Calculated properties

At the PBEsol on HSE06 geometries level, Se on N's site in wurtzite AlN (P63mc) (charge 0, spin 1/2, about Cs symmetry) shows a summed spin population Σρ(Al) of 0.62 electrons, a summed spin population Σρ(N) of 0.38 electrons and a summed spin population Σρ(Se) of 0.00 electrons.
According to r²SCAN on HSE06 geometries, Al on Zr's site next to F on O's site in HfZrO4 (Pc) (polar orthorhombic phase, Hf and Zr in alternate (001) planes, charge -1, spin 1/2, on the O site with 1 Hf and 2 Zr at a mean 2.11 Å, about C1 symmetry) has a summed spin population Σρ(Al) of 0.00 electrons, a summed spin population Σρ(F) of 0.05 electrons, a summed spin population Σρ(Hf) of 0.17 electrons, a summed spin population Σρ(O) of 0.27 electrons and a summed spin population Σρ(Zr) of 0.51 electrons.